Calculations on ordered GeS$_{0.75}$Se$_{0.25}$ in Pmm2 with HSE06 yield a calculated minimum direct energy gap of 1.307 eV.
Calculations on SbPS$_2$Se$_2$ in P1 with GW (G0W0@r2SCAN) yield a calculated minimum direct energy gap of 1.960 eV.
With r2SCAN+D3(BJ), we obtain for C8H6N2O2Se4 in P-1 a calculated minimum direct energy gap of 0.877 eV.
Calculations on C14H6Br2O2 in P-1 (at 6 GPa) with GW (G0W0@PBEsol) yield a calculated minimum direct energy gap of 2.242 eV.